First-principles data

formula	symmetry	system	theory	remark	work function [eV]	measured
(112̄0) hexagonal Hg₂Ca surface	P6/mmm, #191	t_film = 9.8 Å	DFT (PBEsol)	-	3.9	-
(0 1 0) monoclinic Sc₆GeTe₅ surface	C2/m, #12	t_film = 6.1 Å	hybrid DFT (HSE06)	-	3.2	-
(0 0 1) tetragonal Ag₂Mg₄Ca surface	P4₂/mnm, #136	t_film = 11.3 Å	hybrid DFT (HSE06)	-	3.7	-
Nb4GeC2Sb	P-6m2	(11-20) surface, 4.9 Å film	DFT (PBEsol)	-	4.1	-
W₆Ta	-	(101̄0)-oriented film, approximately 10 Å thick, {541} in cubic notation, with molybdenum replacing the outermost tungsten	HISS	-	4.6	-
(1 0 0) tetragonal Zn₂Pt₂La surface	I4/mmm, #139	t_film = 8.0 Å	HISS	-	3.8	-
(101̄0) trigonal NiPd₂Te₆ surface	P3̄1m, #162	t_film = 11.9 Å	DFT (r2SCAN)	-	4.7	-
(0 0 1) spinel manganese(IV) oxide surface	-	t_film = 6.0 Å	DFT (PBEsol)	not the ground state	5.7	MnO2 (β, P42/mnm): work function = 5.38 eV (pyrolytic, n-type, high vacuum after heat treatment)
(1 1 0) Heusler SnPd₂Hf surface	Fm3̄m, #225	t_film = 9.2 Å	optB88-vdW	-	4.4	-
(0 0 1) cubic Zn₂V₃N surface	P4₁32, #213	t_film = 4.9 Å	AM05	-	3.5	-
(1 0 0) tetragonal SnIrBaGe surface	P4/nmm, #129	t_film = 6.3 Å	DFT (r2SCAN)	-	2.8	-
(1 1 0) tetragonal Ni₃Pt₂Fe₃Mn₂ surface	P4mm, #99	t_film = 7.3 Å	r2SCAN+rVV10	not the ground state	4.7	-
Ta4Ru3Al	P4/mmm	(110) surface, 4.2 Å film	hybrid DFT (HSE06)	-	4.4	-
(0001) hexagonal SnGa₂Au₂ surface	P6₃/mmc, #194	t_film = 6.4 Å	HISS	doubtful	4.4	-
(112̄0) rhombohedral NbTa₂VC₄ surface	R3̄m, #166	t_film = 7.7 Å	DFT (r2SCAN)	-	3.9	-
Al₃Ga₂IrSc₃	-	(101̄0)-oriented film, with a thickness of about 12 Å, orientation given in the ordered crystal's own axes	DFT (PBEsol)	-	3.6	-